Simulation summary

transition-state theory on optB88-vdW//r2SCAN+rVV10 run on amorphous SiO₂ surface with an OH density of 4.1 nm⁻², reaction O-H* + HfCl4 → O-HfCl3* + HCl at a full inhibitor layer of (dimethylamino)dimethyl(3,3,3-trifluoropropyl)silane (bound by SiMe2(C2H4CF3)(NMe2) + H* → SiC5H10F3* + C2H7N; 2.1 per nm²), 1.45 nm² cell, gas at 10 Pa (remark: not checked against measurements; one patch of a glass that a learned potential made; the slab has a lower form; with estimated vibrations) finished: log10 of the net rate per site in s⁻¹, ignoring competing reactions (150 °C) = -1.1, log10 of the net rate per site in s⁻¹, ignoring competing reactions (250 °C) = -1.0, log10 of the net rate per site in s⁻¹, ignoring competing reactions (350 °C) = -0.8
transition-state theory on optB88-vdW//r2SCAN+rVV10 run on amorphous Al₂O₃ surface with an OH density of 7.2 nm⁻², reaction [C2H3O2]* + MoO2(acac)2 → acac* + [C2H3O2]MoO2(acac)* (MoO2(acac)2 = bis(acetylacetonato)dioxomolybdenum) at a full inhibitor layer of acetic acid (bound by AcOH + OH* → C2H3O2* + H2O; 5.4 per nm²), less one molecule per cell,, 1.11 nm² cell, gas at 10 Pa (remark: not checked against measurements; from a constrained structure, not a true saddle; one patch of a glass that a learned potential made; the product can fall back, so it assumes a further step that takes 1 s; the reference layer relaxed to a lower form; the slab has a lower form; with estimated vibrations) finished: log10 of the net rate per site in s⁻¹, ignoring competing reactions (150 °C) = -22.2, log10 of the net rate per site in s⁻¹, ignoring competing reactions (250 °C) = -20.1, log10 of the net rate per site in s⁻¹, ignoring competing reactions (350 °C) = -19.7
transition-state theory on rev-vdW-DF2//r2SCAN+rVV10 run on bare (0001) face of ruthenium, reaction Hf(NMe2)4 → C8H23HfN4* + H* (by C-H scission; Hf(NMe2)4 = tetrakis(dimethylamido)hafnium) at a full inhibitor layer of phenol (bound by phenol → C6H5O* + ½ H2; 2.5 per nm²), 1.57 nm² cell, gas at 10 Pa (remark: not checked against measurements; assumes that the H is carried off; with estimated vibrations) finished: log10 of the net rate per site in s⁻¹, ignoring competing reactions (150 °C) = -7.3, log10 of the net rate per site in s⁻¹, ignoring competing reactions (250 °C) = -7.2, log10 of the net rate per site in s⁻¹, ignoring competing reactions (350 °C) = -7.1
transition-state theory on r2SCAN+rVV10 run on bare (110) face of molybdenum, reaction C3H9Si* + H2 → C3H10Si + H* at a full inhibitor layer of (diethylamino)trimethylsilane (bound by SiMe3(NEt2) → C4H10N* + SiC3H9*; 1.3 per nm²), 1.54 nm² cell, gas at 10 Pa (remark: this method missed its lab check on layers' densities and losses; a barrierless path may exist; a lower path may exist; the adsorbed product is no minimum; the saddle may be that of another motion) finished: log10 of the net rate per site in s⁻¹, ignoring competing reactions (150 °C) = -6.6, log10 of the net rate per site in s⁻¹, ignoring competing reactions (250 °C) = -2.5, log10 of the net rate per site in s⁻¹, ignoring competing reactions (350 °C) = -1.6, log10 of the net rate per site in s⁻¹, ignoring competing reactions (450 °C) = -0.9
transition-state theory on r2SCAN+rVV10 run on bare (110) face of tungsten, reaction [C4H9S]* + Al(iBu)3 → iBu* + [C4H9S]Al(iBu)2 (Al(iBu)3 = triisobutylaluminium) at a full inhibitor layer of butanethiol (bound by BuSH → C4H9S* + ½ H2; 6.1 per nm²), 1.48 nm² cell, gas at 10 Pa (remark: not checked against measurements; an inhibitor lifts off the surface, over an unknown barrier; from a constrained structure, not a true saddle; the final products' energy is unknown; with estimated vibrations) finished: log10 of the net rate per site in s⁻¹, ignoring competing reactions (150 °C) = -67.0, log10 of the net rate per site in s⁻¹, ignoring competing reactions (250 °C) = -54.9, log10 of the net rate per site in s⁻¹, ignoring competing reactions (350 °C) = -46.7
transition-state theory on optB88-vdW//r2SCAN+rVV10 run on amorphous WO3 with 4.1 OH per nm² (a model of tungsten's native oxide), reaction MoCl5 → MoCl4* + Cl* at a full inhibitor layer of acetic acid (bound by AcOH + OH* → C2H3O2* + H2O; 3.4 per nm²), 1.46 nm² cell, gas at 10 Pa (remark: not checked against measurements; one patch of a glass that a learned potential made; the product can fall back, so it assumes a further step that takes 1 s; with estimated vibrations) finished: log10 of the net rate per site in s⁻¹, ignoring competing reactions (250 °C) = 0.0, log10 of the net rate per site in s⁻¹, ignoring competing reactions (400 °C) = -3.0, log10 of the net rate per site in s⁻¹, ignoring competing reactions (550 °C) = -4.9
transition-state theory on ωB97M-V//r2SCAN+rVV10 run on amorphous HfO₂ surface with an OH density of 6.7 nm⁻², reaction C5H9O2* + H2O → tBuCOOH + OH* at a full inhibitor layer of pivalic acid (bound by tBuCOOH + OH* → C5H9O2* + H2O; 3.3 per nm²), 1.19 nm² cell, gas at 10 Pa (remark: r2SCAN+rVV10 missed its lab check on layers' densities and losses; a higher saddle may lie on the way; includes a rearrangement of the surface; one patch of a glass that a learned potential made) finished: log10 of the net rate per site in s⁻¹, ignoring competing reactions (150 °C) = -4.5, log10 of the net rate per site in s⁻¹, ignoring competing reactions (250 °C) = -3.2, log10 of the net rate per site in s⁻¹, ignoring competing reactions (350 °C) = -2.6, log10 of the net rate per site in s⁻¹, ignoring competing reactions (450 °C) = -2.1
transition-state theory on r2SCAN+rVV10 run on (OH + H)/Si(100)-(2×1) (1 OH and 1 H per dimer, all OH on the same side of the row), reaction O-H* + Hf(MeCp)2Me(OMe) → O-Hf(MeCp)2(OMe)* + CH4 (Hf(MeCp)2Me(OMe) = methoxo(methyl)bis(methylcyclopentadienyl)hafnium), 1.18 nm² cell, gas at 10 Pa (remark: this method missed its lab check on sticking probabilities; with estimated vibrations) finished: log10 of the net rate per site in s⁻¹, ignoring competing reactions (150 °C) = -0.6, log10 of the net rate per site in s⁻¹, ignoring competing reactions (250 °C) = -1.6, log10 of the net rate per site in s⁻¹, ignoring competing reactions (350 °C) = -2.2, log10 of the net rate per site in s⁻¹, ignoring competing reactions (450 °C) = -2.7